{"compound": "InO3Sc", "space_group": "R32, rhombohedral", "method": "DFT-PBEsol", "G_VRH [GPa]": 69.94, "Hill-averaged Young's modulus [GPa]": 185.4, "single-crystal elastic constant C11 [GPa]": 294.6, "single-crystal elastic constant C12 [GPa]": 154.4, "single-crystal elastic constant C13 [GPa]": 120.5, "single-crystal elastic constant C33 [GPa]": 234.7}
{"compound": "Sc4AlInN6", "space_group": "Cm", "method": "PET-OMAD-S (machine-learned potential)", "G_VRH [GPa]": 134.1, "Hill-averaged Young's modulus [GPa]": 329.6, "maximum zone-centre phonon frequency ω_max of the modelled cell [cm^-1]": 668.8, "mixing enthalpy with respect to C2/m Sc5InN6 and C2/m Al5InN6 [meV/atom]": 44.41}
{"compound": "CoCuPt2", "space_group": "Pmmm, orthorhombic", "method": "EAM (force field)", "G_VRH [GPa]": 59.70, "Hill-averaged Young's modulus [GPa]": 163.9, "isotropic Poisson ratio (VRH)": 0.373}
{"compound": "C5Si3Ti2", "space_group": "R3m, rhombohedral", "method": "PET-MAD-S 1.6+D3(BJ) (machine-learned potential)", "G_VRH [GPa]": 108.4, "Hill-averaged Young's modulus [GPa]": 272.9, "single-crystal elastic constant C11 [GPa]": 374.9, "single-crystal elastic constant C12 [GPa]": 98.49, "single-crystal elastic constant C13 [GPa]": 89.37, "single-crystal elastic constant C33 [GPa]": 392.5}
{"compound": "Ta3Nb3C2N4", "space_group": "Pm", "method": "PET-OMat-S (machine-learned potential)", "G_VRH [GPa]": 159.1, "Hill-averaged Young's modulus [GPa]": 402.0, "isotropic Poisson ratio (VRH)": 0.263}
{"compound": "AsGeMgP", "space_group": "I2_12_12_1, orthorhombic", "method": "SevenNet-0 (machine-learned potential)", "G_VRH [GPa]": 18.68, "Hill-averaged Young's modulus [GPa]": 50.47, "maximum zone-centre phonon frequency ω_max of the modelled cell [cm^-1]": 339.5, "mixing enthalpy with respect to I-42d MgGeP2 and I-42d MgGeAs2 [meV/atom]": -6.624, "isotropic Poisson ratio (VRH)": 0.351, "longitudinal sound velocity vl (polycrystalline) [km/s]": 4.810}
{"compound": "InN5Sc2Y2", "space_group": "R-3m, rhombohedral", "method": "MACE-MPA-0+D3(BJ) (machine-learned potential)", "G_VRH [GPa]": 129.8, "Hill-averaged Young's modulus [GPa]": 316.4, "single-crystal elastic constant C11 [GPa]": 374.7, "single-crystal elastic constant C12 [GPa]": 106.9, "single-crystal elastic constant C13 [GPa]": 91.41, "single-crystal elastic constant C33 [GPa]": 359.9}
{"compound": "I2LaO2Y", "space_group": "Imma, orthorhombic", "method": "SevenNet-l3i5+D3(BJ) (machine-learned potential)", "G_VRH [GPa]": 18.36, "Hill-averaged Young's modulus [GPa]": 45.89, "maximum zone-centre phonon frequency ω_max of the modelled cell [cm^-1]": 535.4, "mixing enthalpy with respect to P4/nmm LaOI and P4/nmm YOI [meV/atom]": 12.05, "isotropic Poisson ratio (VRH)": 0.250}
{"compound": "BiSSbTe2", "space_group": "C2/m, monoclinic", "method": "PET-OMAD-S+D3(BJ) (machine-learned potential)", "G_VRH [GPa]": 21.22, "Hill-averaged Young's modulus [GPa]": 54.69, "isotropic Poisson ratio (VRH)": 0.289, "longitudinal sound velocity vl (polycrystalline) [km/s]": 3.167, "transverse sound velocity vt of the polycrystalline aggregate [km/s]": 1.726, "Debye temperature from elastic wave velocities [K]": 186.9}
{"compound": "Cd3SSeTe", "space_group": "Imm2, orthorhombic", "method": "PET-OMAD-S (machine-learned potential)", "G_VRH [GPa]": 14.95, "Hill-averaged Young's modulus [GPa]": 40.75, "isotropic Poisson ratio (VRH)": 0.363, "longitudinal sound velocity vl (polycrystalline) [km/s]": 3.544, "transverse sound velocity vt of the polycrystalline aggregate [km/s]": 1.645, "Debye temperature from elastic wave velocities [K]": 179.8}
{"compound": "AgAu7Zn8", "space_group": "Pm-3m, cubic", "method": "MACE-MPA-0 (machine-learned potential)", "G_VRH [GPa]": 15.37, "Hill-averaged Young's modulus [GPa]": 44.14, "single-crystal elastic constant C11 [GPa]": 116.9, "single-crystal elastic constant C12 [GPa]": 112.8, "single-crystal elastic constant C44 [GPa]": 42.01, "maximum zone-centre phonon frequency ω_max of the modelled cell [cm^-1]": 154.1}
{"compound": "Ag2AlCu2", "space_group": "R3m, rhombohedral", "method": "EAM (force field)", "G_VRH [GPa]": 32.12, "Hill-averaged Young's modulus [GPa]": 87.83, "single-crystal elastic constant C11 [GPa]": 169.3, "single-crystal elastic constant C12 [GPa]": 89.60, "single-crystal elastic constant C13 [GPa]": 78.92, "single-crystal elastic constant C33 [GPa]": 160.4}
{"compound": "SnSiO4", "space_group": "C2221", "method": "MACE-MPA-0+D3(BJ) (machine-learned potential)", "G_VRH [GPa]": 13.52, "Hill-averaged Young's modulus [GPa]": 27.39}
{"compound": "MgO12Si2Sn2Zn3", "space_group": "R3, rhombohedral", "method": "rigid-ion Morse (force field)", "G_VRH [GPa]": 67.88, "Hill-averaged Young's modulus [GPa]": 177.9, "single-crystal elastic constant C11 [GPa]": 324.6, "single-crystal elastic constant C12 [GPa]": 139.1, "single-crystal elastic constant C13 [GPa]": 66.45, "single-crystal elastic constant C33 [GPa]": 248.2}
{"compound": "CaSe4Y2", "space_group": "P2/m, monoclinic", "method": "PET-OMat-S (machine-learned potential)", "G_VRH [GPa]": 26.11, "Hill-averaged Young's modulus [GPa]": 64.39, "maximum zone-centre phonon frequency ω_max of the modelled cell [cm^-1]": 224.8, "isotropic Poisson ratio (VRH)": 0.233, "longitudinal sound velocity vl (polycrystalline) [km/s]": 4.127, "transverse sound velocity vt of the polycrystalline aggregate [km/s]": 2.435}
{"compound": "Ag2CuAl", "space_group": "Cm", "method": "PET-OMat-S (machine-learned potential)", "G_VRH [GPa]": 31.95, "Hill-averaged Young's modulus [GPa]": 86.87, "isotropic Poisson ratio (VRH)": 0.359, "longitudinal sound velocity vl (polycrystalline) [km/s]": 4.218, "transverse sound velocity vt of the polycrystalline aggregate [km/s]": 1.976, "Debye temperature from elastic wave velocities [K]": 265.4}